{"formula": "Ir", "sg": "Fm-3m", "case": "Mn replacing Ir at the coherent twin interface with (111) twin plane", "xc": "DFT-r2SCAN", "remark": "this method missed its lab check", "change in fault energy per 1% of sites, estimated for a dilute random solid solution [mJ/m²]": -6.2}
{"formula": "Ru", "sg": "P63/mmc", "case": "Y_Ru at the (0001) I2 stacking fault", "xc": "DFT-r2SCAN", "remark": "this method missed its lab check; the reference site may not be converged", "change in fault energy per 1% of sites, estimated for a dilute random solid solution [mJ/m²]": -53.1}
{"formula": "Al", "sg": "Fm-3m", "case": "Co on Al's site at the coherent twin boundary on (111)", "xc": "DFT-r2SCAN", "remark": "this method missed its lab check", "change in fault energy per 1% of sites, estimated for a dilute random solid solution [mJ/m²]": 5.9}
{"formula": "Hf", "sg": "P63/mmc", "case": "P_Hf at the (0001) I2 stacking fault", "xc": "DFT-r2SCAN", "remark": "this method missed its lab check", "change in fault energy per 1% of sites, estimated for a dilute random solid solution [mJ/m²]": -26.1}
{"formula": "SiC", "sg": "F-43m", "case": "Ge on Si's site at the intrinsic stacking fault on (111), charge 0", "xc": "r2SCAN (VASP)", "remark": "not checked against measurements; no larger than its uncertainty", "change in the fault energy per 1% of sites (of the Si sites, estimated for a dilute random solution) [mJ/m²]": 0.4}
{"formula": "Pt", "sg": "Fm-3m", "case": "Ga_Pt at the (111) intrinsic stacking fault", "xc": "DFT-r2SCAN", "remark": "this method missed its lab check", "change in fault energy per 1% of sites, estimated for a dilute random solid solution [mJ/m²]": -3.6}
{"formula": "Ti", "sg": "P63/mmc", "case": "W_Ti at the (0001) I2 stacking fault", "xc": "DFT-r2SCAN", "remark": "this method missed its lab check", "change in fault energy per 1% of sites, estimated for a dilute random solid solution [mJ/m²]": -20.6}
{"formula": "Cu", "sg": "Fm-3m", "case": "V on Cu's site at the intrinsic stacking fault on (111)", "xc": "DFT-r2SCAN", "remark": "this method missed its lab check", "change in fault energy per 1% of sites, estimated for a dilute random solid solution [mJ/m²]": 0.4}
{"formula": "Zr", "sg": "P63/mmc", "case": "Nb_Zr at the (0001) I2 stacking fault", "xc": "DFT-r2SCAN", "remark": "this method missed its lab check", "change in fault energy per 1% of sites, estimated for a dilute random solid solution [mJ/m²]": -8.0}
{"formula": "Au", "sg": "Fm-3m", "case": "As_Au at the (111) intrinsic stacking fault", "xc": "r2SCAN (VASP)", "remark": "this method missed its lab check", "change in fault energy per 1% of sites, estimated for a dilute random solid solution [mJ/m²]": -4.9}
{"formula": "Os", "sg": "P63/mmc", "case": "Nb on Os's site at the I2 stacking fault on (0001)", "xc": "DFT-r2SCAN", "remark": "this method missed its lab check", "change in fault energy per 1% of sites, estimated for a dilute random solid solution [mJ/m²]": -11.7}
{"formula": "AlP", "sg": "F-43m", "case": "In_Al at the (111) intrinsic stacking fault, net charge 0 e", "xc": "r2SCAN (VASP)", "remark": "not checked against measurements; no larger than its uncertainty", "change in the fault energy per 1% of sites (of the Al sites, estimated for a dilute random solution) [mJ/m²]": 0.0}
{"formula": "InP", "sg": "F-43m", "case": "Al replacing In at the coherent twin interface with (111) twin plane, rotational twin, defect charge q = 0", "xc": "r2SCAN (VASP)", "remark": "not checked against measurements; no larger than its uncertainty", "change in the fault energy per 1% of sites (of the In sites, estimated for a dilute random solution) [mJ/m²]": 0.0}
{"formula": "GaAs", "sg": "F-43m", "case": "Tl replacing Ga at the coherent twin interface with (111) twin plane, rotational twin, defect charge q = 0", "xc": "r2SCAN (VASP)", "remark": "not checked against measurements; no larger than its uncertainty", "change in the fault energy per 1% of sites (of the Ga sites, estimated for a dilute random solution) [mJ/m²]": -0.1}
{"formula": "Re", "sg": "P63/mmc", "case": "Cd_Re at the (0001) I2 stacking fault", "xc": "DFT-r2SCAN", "remark": "this method missed its lab check; the reference site may not be converged", "change in fault energy per 1% of sites, estimated for a dilute random solid solution [mJ/m²]": -1.4}
{"formula": "GaP", "sg": "F-43m", "case": "Tl replacing Ga at the coherent twin interface with (111) twin plane, rotational twin, defect charge q = 0", "xc": "r2SCAN (VASP)", "remark": "not checked against measurements; no larger than its uncertainty", "change in the fault energy per 1% of sites (of the Ga sites, estimated for a dilute random solution) [mJ/m²]": -0.1}
{"formula": "Ag", "sg": "Fm-3m", "case": "Co replacing Ag at the coherent twin interface with (111) twin plane", "xc": "DFT-r2SCAN", "remark": "this method missed its lab check; an electronic state is unsure", "change in fault energy per 1% of sites, estimated for a dilute random solid solution [mJ/m²]": 1.9}
{"formula": "InSb", "sg": "F-43m", "case": "B on In's site at the intrinsic stacking fault on (111), charge 0", "xc": "r2SCAN (VASP)", "remark": "not checked against measurements; the reference site may not be converged; no larger than its uncertainty", "change in the fault energy per 1% of sites (of the In sites, estimated for a dilute random solution) [mJ/m²]": 0.3}
{"formula": "Rh", "sg": "Fm-3m", "case": "Ti_Rh at the (111) intrinsic stacking fault", "xc": "DFT-r2SCAN", "remark": "this method missed its lab check", "change in fault energy per 1% of sites, estimated for a dilute random solid solution [mJ/m²]": -16.4}
{"formula": "Si", "sg": "Fd-3m", "case": "Te on Si's site at the coherent twin boundary on (111), charge 0", "xc": "r2SCAN (VASP)", "remark": "not checked against measurements; no larger than its uncertainty", "change in fault energy per 1% of sites, estimated for a dilute random solid solution [mJ/m²]": 0.2}